First-principles data

We ran revPBE on Ge2CO6 (space group C222) (remark: doubtful: it includes the strain energy of another functional's geometry) and found that its formation energy is -0.97 eV atom⁻¹.

When trigonal Pb3S2Se (space group #164) is calculated with SevenNet-0 (machine-learned potential), the formation energy is -0.55 eV atom⁻¹.

When monoclinic AlGa4InN6 (space group #8) is calculated with DFT-LDA (remark: doubtful: it includes the strain energy of another functional's geometry), the formation energy is -0.76 eV atom⁻¹.

We ran SevenNet-l3i5 (machine-learned potential) on trigonal BaO9Sr2Zr3 (space group #164) and found that its formation energy is -3.20 eV atom⁻¹.

We ran r2SCAN meta-GGA on hexagonal AlC4GeTa6 (space group #187) and found that its formation energy is -0.63 eV atom⁻¹.

We ran r2SCAN meta-GGA on trigonal Mo2Te8TiW (space group #156) (remark: doubtful: it includes the strain energy of another functional's geometry) and found that its formation energy is -0.33 eV atom⁻¹.

We ran PBE+D3(BJ) on monoclinic ordered BiSbSe1.5Te1.5 (space group #8) and found that its formation energy is -0.23 eV atom⁻¹.

When hexagonal BNi6Si2 (space group #189) is calculated with DFT-LDA (remark: doubtful: it includes the strain energy of another functional's geometry), the formation energy is -0.55 eV atom⁻¹.